DFT results

compound; case; theory; remark; core-level Al 2p3/2 binding-energy shift (relative to the substrate's own line) [eV]
bare, unpassivated (10-10) AlN; "surface Al atom (bonded to 3 N, and to Si of the adsorbate; 0.1 Å above the adsorbate-free surface's top heavy atom) beside the adsorbed product of the step Si2Cl6 → SiCl3* + SiCl3* (SiCl3 = trichlorosilyl), 1.08 nm⁻² coverage"; HSE06 ΔSCF on r²SCAN+rVV10 geometries; "its lab check passed, but had no case like this; the product may have lower forms"; 1.34
clean amorphous Al2O3 surface; "surface Al atom (bonded to 3 O, and to N of the adsorbate; 0.2 Å below the adsorbate-free surface's top heavy atom) beside intact adsorbed HNMe2, 0.90 nm⁻² coverage"; HSE06 ΔSCF on r²SCAN+rVV10 geometries; one small patch, and a learned potential made the glass; -0.86